1. H8CdCuO4Cl4 in P-1, #2, sulfur incorporated on the oxygen sublattice (2-fold site), 1 in every 8 substituted: HSE06 hybrid DFT computed E_LUMO − E_HOMO 3.179 eV, total spin magnetic moment of the cell 2 Bohr magnetons, largest local magnetic moment (spin contribution) 0.716 Bohr magnetons
2. CsYLuBr7 in Amm2, #38: AM05 heat of formation -1.86 eV per atom
3. Mo2RuNi in P4/mmm, #123, cobalt incorporated on the nickel sublattice, 1 in every 8 substituted: r2SCAN meta-GGA cell length a 3.792 Å, c-axis lattice parameter 3.810 Å, average of the 12 shortest interatomic distances from the doping site 2.679 Å, relative change in volume per atom -0.068 %
4. MgTbNi in Cmcm, (001) surface, 7.9 Å film: GGA-PBEsol surface formation energy 1.23 J m-2
5. WMoCrC3(11-20) in P3m1, #156, t_film = 8.5 Å: HSE06 hybrid DFT (remark: doubtful: it includes the strain energy of another functional's geometry) surface formation energy 3.73 J m-2
6. Co2NiAl in I-4m2, (100) surface, 5.4 Å film: mBEEF electron work function 4.60 eV
7. CaAu2Zn5 in Immm: vdW-DF-C09 density of states N(E) averaged over approximately EF ± 0.2 eV 0.375 states/eV per atom
8. ordered V3W0.5Mo0.5 in Amm2, #38, neutral vacancy on the molybdenum sublattice, 32-atom supercell, referenced to the pure elements: MACE-MPA-0 (machine-learned potential) defect formation enthalpy ΔHf 3.34 eV